Calculated properties

alpha-Al2O3 (R-3c), Pd substitutional on Al (Pd_Al), charge -1, spin 1, about C3 symmetry, nucleus: O with 4 Al at 1.82 to 2.01 Å, 4.22 Å from the atom with the most spin, mean of 3 alike by HSE06 hybrid DFT -> a_iso(¹⁷O) -2.03 MHz, anisotropic ¹⁷O hyperfine coupling constant b (A∥ = a + 2b) -0.47 MHz, site spin magnetisation (Voronoi-cell integration) 0.005 electrons, atomic p spin population ρp (PAW sphere) 0.003 electrons
monoclinic ZrO2 (P21/c), Nb on Zr's site next to Si on Zr's site, charge -1, spin 1, about C1 symmetry, nucleus: O with 2 Zr at 2.04 to 2.12 Å and 1 Nb at 2.18 Å, 2.18 Å from the atom with the most spin by r2SCAN on HSE06 geometries (remark: in a test radical the isotropic part was over 25% off the all-electron value) -> a_iso(¹⁷O) -1.35 MHz, anisotropic ¹⁷O hyperfine coupling constant b (A∥ = a + 2b) 1.67 MHz
HfO2 (Pca21), La on Hf's site next to Mg on Hf's site, charge 0, spin 1/2, about C1 symmetry, nucleus: O with 2 Hf at 2.11 to 2.17 Å and 1 Mg at 2.46 Å, with the most spin by HSE06 hybrid DFT (remark: the electron may be partly the host's own) -> a_iso(¹⁷O) -45.0 MHz, anisotropic ¹⁷O hyperfine coupling constant b (A∥ = a + 2b) -120 MHz, ¹⁷O CQ -13.6 MHz, nuclear quadrupole coupling asymmetry η 0.14, site spin magnetisation (Voronoi-cell integration) 0.794 electrons, integrated s spin density inside the atomic PAW sphere 0.011 electrons
MgO, Ti substitutional on Mg adjacent to a N substitutional on O (Ti_Mg–N_O), charge +2, spin 1/2, about C2v symmetry, nucleus: O with 1 Ti at 2.01 Å and 5 Mg at 2.14 to 2.23 Å, 4.01 Å from the atom with the most spin by PBEsol on HSE06 geometries -> a_iso(¹⁷O) 1.64 MHz, anisotropic ¹⁷O hyperfine coupling constant b (A∥ = a + 2b) 0.27 MHz, ¹⁷O CQ -0.19 MHz, site spin magnetisation (Voronoi-cell integration) -0.001 electrons
cubic Y2O3, Sb substitutional on Y (Sb_Y), charge +1, spin 1/2, on the Y site with 6 O at a mean 2.28 Å, about C3 symmetry, nucleus: O with 1 Sb at 2.12 Å and 3 Y at 2.32 to 2.40 Å, 2.12 Å from the atom with the most spin, mean of 3 alike by HSE06 hybrid DFT (remark: this charge is never the stable one) -> a_iso(¹⁷O) -52.3 MHz, anisotropic ¹⁷O hyperfine coupling constant b (A∥ = a + 2b) -12.7 MHz, ¹⁷O CQ -4.51 MHz, nuclear quadrupole coupling asymmetry η 0.18, site spin magnetisation (Voronoi-cell integration) 0.082 electrons, integrated s spin density inside the atomic PAW sphere 0.006 electrons
tetragonal SrTiO3 (I4/mcm), Ru on Ti's site, charge 0, spin 1, about C1 symmetry, nucleus: O with 1 Ti at 1.94 Å, 1 Ru at 1.99 Å and 4 Sr at 2.72 to 2.78 Å, 1.99 Å from the atom with the most spin by HSE06 hybrid DFT (remark: some of the distortion may be the host's own) -> a_iso(¹⁷O) -0.54 MHz, anisotropic ¹⁷O hyperfine coupling constant b (A∥ = a + 2b) -4.13 MHz, ¹⁷O CQ -4.28 MHz, nuclear quadrupole coupling asymmetry η 0.28, site spin magnetisation (Voronoi-cell integration) 0.043 electrons, atomic p spin population ρp (PAW sphere) 0.027 electrons
ordered Hf0.5Zr0.5O2 (Pc), O-site vacancy adjacent to an Y substitutional on Zr (V_O–Y_Zr), polar orthorhombic phase, Hf and Zr in alternate (001) planes, charge +2, spin 1/2, on the O site with 1 Hf and 2 Zr at a mean 2.11 Å, about C1 symmetry, nucleus: O with 1 Zr at 2.13 Å, 2 Hf at 2.18 Å and 1 Y at 2.79 Å, 2.62 Å from the atom with the most spin by r2SCAN on HSE06 geometries (remark: in a test radical the isotropic part was over 25% off the all-electron value) -> a_iso(¹⁷O) -10.4 MHz, anisotropic ¹⁷O hyperfine coupling constant b (A∥ = a + 2b) -7.29 MHz
β-Ga2O3 (C2/m), Ir substitutional on Ga (Ir_Ga), charge +1, spin 1/2, on the Ga site with 6 O at a mean 2.00 Å, about Cs symmetry, nucleus: O with 2 Ga at 1.86 to 1.98 Å and 1 Ir at 1.99 Å, 1.99 Å from the atom with the most spin, mean of 2 alike by r2SCAN on HSE06 geometries (remark: in a test radical the isotropic part was over 25% off the all-electron value) -> a_iso(¹⁷O) -8.89 MHz, anisotropic ¹⁷O hyperfine coupling constant b (A∥ = a + 2b) -8.18 MHz
alpha-quartz SiO2, Zr substitutional on Si adjacent to a F substitutional on O (Zr_Si–F_O), charge 0, spin 1/2, about C1 symmetry, nucleus: O with 2 Si at 1.61 to 1.62 Å, 3.68 Å from the atom with the most spin by HSE06 hybrid DFT (remark: this charge is never the stable one) -> a_iso(¹⁷O) -34.7 MHz, anisotropic ¹⁷O hyperfine coupling constant b (A∥ = a + 2b) -6.14 MHz, ¹⁷O CQ -5.50 MHz, nuclear quadrupole coupling asymmetry η 0.27, site spin magnetisation (Voronoi-cell integration) 0.052 electrons, integrated s spin density inside the atomic PAW sphere 0.004 electrons
zircon-type ZrSiO4, Si-site vacancy (V_Si), charge 0, spin 1, about C1 symmetry, nucleus: O with 1 O at 1.20 Å, part of the defect and with the most spin by HSE06 hybrid DFT (remark: a lower, rearranged state exists; the state is in doubt) -> a_iso(¹⁷O) -44.3 MHz, anisotropic ¹⁷O hyperfine coupling constant b (A∥ = a + 2b) 50.2 MHz, ¹⁷O CQ -8.44 MHz, nuclear quadrupole coupling asymmetry η 0.04, site spin magnetisation (Voronoi-cell integration) 1.056 electrons, integrated s spin density inside the atomic PAW sphere 0.016 electrons
cubic In2O3, F at an interstitial site adjacent to a Hf substitutional on In (F_i–Hf_In), charge +1, spin 1/2, on the In site with 6 O at a mean 2.19 Å, about C1 symmetry, nucleus: O with 4 In at 2.13 to 2.23 Å, 2.62 Å from the atom with the most spin by DD-PBE0 on HSE06 geometries (remark: a lower, rearranged state exists) -> a_iso(¹⁷O) -10.9 MHz, anisotropic ¹⁷O hyperfine coupling constant b (A∥ = a + 2b) -12.4 MHz, ¹⁷O CQ -1.11 MHz, site spin magnetisation (Voronoi-cell integration) 0.069 electrons
hexagonal La2O3 (P-3m1), Y substitutional on La adjacent to a N substitutional on O (Y_La–N_O), charge 0, spin 1/2, on the O site with 6 La at a mean 2.73 Å, about Cs symmetry, nucleus: O with 4 La at 2.36 to 2.45 Å, 5.01 Å from the atom with the most spin, mean of 2 alike by HSE06 hybrid DFT -> a_iso(¹⁷O) -2.25 MHz, anisotropic ¹⁷O hyperfine coupling constant b (A∥ = a + 2b) -1.13 MHz, ¹⁷O CQ -0.54 MHz, nuclear quadrupole coupling asymmetry η 0.14, site spin magnetisation (Voronoi-cell integration) 0.006 electrons, atomic p spin population ρp (PAW sphere) 0.005 electrons